HSE06 run on Si2Se, neutral antisite selenium on the silicon sublattice (next to 2 Se and 2 Si) in a sheet, periodic cell with 24 atoms (remark: doubtful) finished: E_vac − E_CBM = 4.63 eV